MgY$_{2}$ [I4/mmm] (in the unit cell of MgLa$_{2}$) was studied in r²SCAN, where its bulk modulus equals 27 GPa. Within r²SCAN, InGaAl₅N₇ [R3m, rhombohedral] is found to have a bulk modulus of 195 GPa. Within GFN1-xTB (tight binding), Ag$_{9}$Au [Pmmm] is found to have a bulk modulus of 110 GPa. Be$_{4}$FeSi [F$\bar{4}$3m] was studied in PBEsol, where its bulk modulus equals 181 GPa.